At the PBEsol on r²SCAN geometries level, an extra Zn atom in amorphous Al3O3N (charge +2, mean over cells) (remark: not checked against measurements; a learned potential made the glass; a lower path may be missing) shows a barrier to migrate 10 Å from its lowest site of 2.60 eV.
According to HSE06 on r²SCAN geometries, an extra Li atom in organosilicate glass (SiCOH) with one methyl group to three Si (charge +1, mean over cells) (remark: not checked against measurements; the glass is a bond-switching model) has a barrier to migrate 10 Å from its lowest site of 0.76 eV.